According to PBE, GaAlNSb (Pmm2) has a volumetric mass density of 5.095 g/cm³, a mean nearest-neighbor separation of 2.159 Å, a length of lattice vector a of 3.295 Å, a lattice parameter b of 4.024 Å, a c lattice constant of 5.713 Å and an avg. NN distance at the Sb site (4 neighbors) of 2.720 Å.